First-principles data

At the PBE+U level, CoO7RuSr3 in I4mm shows a net moment of 0.00 μB per atom.
At the PBE level, Ga3N8Nb3 in Pm ((100) biaxial strain, ε∥ = +2%, ε⊥ = 0) shows a mean distance to the nearest neighbour of 1.946 Å, a shortest distance from Ga to its first shell of neighbours of 1.925 Å and a longest distance from Ga to its first shell of neighbours of 2.037 Å.
At the PBE level, Al6As3P2Sb in Cm (ε_[001] = -0.8%, uniaxial) shows a calculated band gap of 1.31 eV.
At the r2SCAN level, MoN5Ti4 in R-3m shows a density of states within about 0.2 eV of the Fermi level of 0.409 states/eV per atom.
At the GFN1-xTB (tight binding) level, 3R-molybdenum diselenide (remark: doubtful: it relaxed to a cell whose proportions differ from the given one's by over 8%) shows a volume of 20.2 Å³ per atom.
According to HSE06, a sheet of SnS (+1.6% uniaxial strain along a shortest lattice vector) (remark: doubtful: the k-points may have missed a band edge, or a crossing of bands) has a calculated smallest direct gap of 1.898 eV.
According to LDA, CdPbS2 in R-3m has a volume of 22.1 Å³ per atom.
At the PBEsol level, Li5ScN2Te in P4/mmm (remark: doubtful) shows a density of states within about 0.2 eV of the Fermi level of 0.070 states/eV per atom.
According to r2SCAN, AgAl in Cmmm has a lattice constant a of 2.884 Å, a lattice constant b of 5.046 Å, a lattice constant c of 4.601 Å, a density of 6.687 g/cm³, a mean distance to the nearest neighbour of 2.715 Å and a shortest distance from Ag to another atom of 2.715 Å.
According to r2SCANh, HfKLaO6Ti in Pmm2 has a calculated smallest direct gap of 3.808 eV.
At the PET-OMAD-S+D3(BJ) (machine-learned potential) level, TaNbO5 in P2/m (-1.5% biaxial strain in the (010) plane) shows a volume of 11.8 Å³ per atom.
At the PBE level, Ag2ClBr in P3m1 shows a volume of 29.6 Å³ per atom.
According to PBEsol, CdSSeZn in Pmm2 (pressurized to 1 GPa) (remark: without LO-TO splitting) has a top optical phonon of 277 cm⁻¹.
At the r2SCAN level, neodymium cuprate (Nd2CuO4) in I4/mmm (remark: doubtful) shows a density of states within about 0.2 eV of the Fermi level of 0.143 states/eV per atom and a spin polarisation near the Fermi level of 16.06 %.
At the PBEsol level, Cd5S6Zn in P3m1 (-0.5% isotropic strain within the (0001) plane) shows a strain normal to the (0001) plane of 0.434 %.
According to PBE+D3(BJ), ordered In0.5Ga0.5Se in R3m has a lowest optical phonon at the zone centre (negative if imaginary) of 46.32 cm⁻¹.